amorphous SiO2 surface with an OH density of 4.1 nm⁻², reaction O-H* + Hf(NMe2)4 → O-Hf(NMe2)3* + HNMe2 (Hf(NMe2)4 = tetrakis(dimethylamido)hafnium) at a full inhibitor layer of acetic acid (bound by AcOH + OH* → C2H3O2* + H2O; 3.4 per nm²), less one molecule per cell,, 1.45 nm² cell, gas at 10 Pa; transition-state theory on r²SCAN+rVV10 (remark: not checked against measurements; from a constrained structure, not a true saddle; one patch of a glass that a learned potential made; the slab has a lower form; with estimated vibrations); Arrhenius activation energy of the reaction from the adsorbed state (250 °C): 0.11 eV; log10 of the prefactor of the reaction from the adsorbed state in s⁻¹ (250 °C): 13.1; log10 of the rate constant of the reaction from the adsorbed state in s⁻¹ (250 °C): 12.0; log10 of the reverse rate constant in s⁻¹ (250 °C): -1.4; log10 of the reaction probability per collision (250 °C): -1.6
amorphous HfO2 with 6.7 F per nm², reaction SiMe3(NMe2) → SiMe3* + NMe2* (SiMe3(NMe2) = (dimethylamino)trimethylsilane), 1.19 nm² cell, gas at 10 Pa; transition-state theory on r²SCAN+rVV10 (remark: this method missed its lab check on sticking probabilities; a lower path may exist; one patch of a glass that a learned potential made; the slab has a lower form; with estimated vibrations); Arrhenius activation energy of the reaction from the adsorbed state (250 °C): 1.45 eV; log10 of the prefactor of the reaction from the adsorbed state in s⁻¹ (250 °C): 12.5; log10 of the rate constant of the reaction from the adsorbed state in s⁻¹ (250 °C): -1.5; log10 of the reverse rate constant in s⁻¹ (250 °C): 1.7; log10 of the forward rate per site in s⁻¹, ignoring the reverse reaction (250 °C): -2.9